La4Si2Sb [I-42d, #122] by r2SCAN+SOC -> density of states within about 0.4 eV of the Fermi level 0.696 states/eV per atom